compound, space group, functional, remark, formation energy [eV per atom]
Zn3Cd4S7, R3m, SCAN+rVV10, doubtful: it includes the strain energy of another functional's geometry, -0.83
Al4Rh5W, P4/mmm, DFT-HSE06, doubtful: it includes the strain energy of another functional's geometry, -1.10
TiNa2K2Te4, C222, DFT-r2SCAN, -, -1.07
ScY2ZnC, P4/mmm, r²SCAN+SOC, -, -0.46
Bi3Sn4In4Sb, P-43m, PET-OMAD-S (machine-learned potential), -, 0.12
ScPtSn, F-43m, DFT (LDA), -, -1.06
AlCu2Hf, P6_3/mmc, DFT (LDA), doubtful: it includes the strain energy of another functional's geometry, -0.36
WNb2TaP4, Pmm2, DFT-PBEsol, -, -0.94
Sn2SiC3, Imm2, RPA@r²SCAN, -, 0.35
SnZrHfS6, Cm, r²SCAN+rVV10, -, -1.42
Al4GaP2N3, C2, DFT (LDA), doubtful: it includes the strain energy of another functional's geometry, -0.98
AlCuAgTe3, P1, DFT-r2SCAN, -, -0.29
Ir2NiGa, P4/mmm, PET-OMat-S (machine-learned potential), -, -0.16
Pb2HfTiSe6, P-1, DFT-PBEsol, -, -0.83
PdCu5V2, C222, DFT-PBEsol, not the ground state, 0.10
LiH3S2, C2/m, r²SCAN-L, doubtful: it includes the strain energy of another functional's geometry, -0.51